Computed values

the gas-phase dissociative ionization e⁻ + CuCl(OH2) → CuCl⁺ + H2O + 2 e⁻ was studied in PBE0-D3(BJ)//ωB97X-D3(BJ) (remark: not checked against measurements), where its minimum energy thermochemically required for the reaction at 0 K equals 11.10 eV. Within harmonic transition-state theory on optB88-vdW//rev-vdW-DF2, the reaction C6H6* → CHCHCHCHCHCH* on Rh(111) (remark: the same calculation in rev-vdW-DF2 missed its lab check on barriers) is found to have a base-10 logarithm of the forward reaction rate constant in s⁻¹ at 200 °C of -2.1, a base-10 logarithm of the forward reaction rate constant in s⁻¹ at 300 °C of 0.6, a base-10 logarithm of the forward reaction rate constant in s⁻¹ at 400 °C of 2.5, a log10 of the reverse rate constant in s⁻¹ at 300 °C of 7.8 and a base-10 logarithm of the reactive sticking coefficient at 300 °C of 0.0. Within HSE06 ΔSCF on r2SCAN geometries, an In atom (neighbours O at 2.09, 2.10, 2.17, 2.20, 2.23 and 2.31 Å; nearest metal In at 3.14 Å) in In-Ga-Zn oxide (amorphous, 3:1:1 metal atomic ratio) (pristine, quenched model 3) (remark: not checked against measurements; a learned potential made the glass) is found to have an In 3d core-level shift (CLS) from the mean In binding energy in the pristine film of -0.30 eV. the polar Pca2₁ phase of HfO$_2$ with 6.25 cat.% Sn ((111) film, in-plane biaxial strain 0%, a single quasi-random Hf$_{30}$Sn$_2$O$_{64}$ configuration) was studied in HSE06 on r2SCAN+rVV10 geometries (remark: not checked against measurements), where its computed E$_{gap}$ (counting any defect levels) equals 5.58 eV.